First-principles data

1. bare Ru(0001) surface, reaction Hf(NMe2)4 → C8H23HfN4* + H* (by C-H scission; Hf(NMe2)4 = tetrakis(dimethylamido)hafnium) at a full inhibitor layer of benzotriazole (bound by benzotriazole → C6H5N3*; 1.9 per nm²), less one molecule per cell,, 1.57 nm² cell: r2SCAN+rVV10 TS bond length of the reacting C–H pair 1.50 Å, TS bond length of the reacting H–Ru pair 1.71 Å, TS bond length of the reacting C–Ru pair 2.31 Å
2. bare W(110) surface, reaction Hf(MeCp)2Me(OMe) → C14H19HfO* + H* (by C-H scission; Hf(MeCp)2Me(OMe) = methoxo(methyl)bis(methylcyclopentadienyl)hafnium) at a full inhibitor layer of butanal (bound by butanal → C4H7O* + ½ H2; 4.0 per nm²), 1.48 nm² cell: r2SCAN+rVV10 TS bond length of the reacting C–H pair 2.03 Å, TS bond length of the reacting H–W pair 1.88 Å, TS bond length of the reacting C–W pair 3.77 Å
3. bare Cu(111) surface, reaction HfCp(NMe2)3 → C11H22HfN3* + H* (by C-H scission; HfCp(NMe2)3 = (cyclopentadienyl)tris(dimethylamido)hafnium) at a full inhibitor layer of pyrrole (bound by pyrrole → C4H4N* + ½ H2; 4.0 per nm²), less one molecule per cell,, 1.48 nm² cell: r2SCAN+rVV10 TS bond length of the reacting C–H pair 1.73 Å, TS bond length of the reacting H–Cu pair 2.10 Å, TS bond length of the reacting C–Cu pair 3.12 Å
4. bare Mo(110) surface, reaction MoO2(acac)2 → C10H13MoO6* + H* (by C-H scission; MoO2(acac)2 = bis(acetylacetonato)dioxomolybdenum) at a full inhibitor layer of (dimethylamino)trimethylsilane (bound by SiMe3(NMe2) → SiC5H14N* + ½ H2; 2.0 per nm²), less one molecule per cell,, 1.54 nm² cell: r2SCAN+rVV10 TS bond length of the reacting C–H pair 1.47 Å, TS bond length of the reacting H–Mo pair 1.81 Å, TS bond length of the reacting C–Mo pair 2.35 Å
5. bare Co(0001) surface, reaction Ru(tmm)(CO)3 → C7H5O3Ru* + H* (by C-H scission; Ru(tmm)(CO)3 = tricarbonyl(trimethylenemethane)ruthenium) at a full inhibitor layer of 3-hexyne (bound by hexyne → C6H9* + ½ H2; 3.4 per nm²), 1.47 nm² cell: r2SCAN+rVV10 TS bond length of the reacting C–H pair 1.62 Å, TS bond length of the reacting H–Co pair 1.58 Å, TS bond length of the reacting C–Co pair 1.98 Å